Calculated properties

Formula; Space group; Functional; Formation energy from the elements [eV per atom]
dihafnium sulfide; P6_3/mmc; r²SCAN; -1.2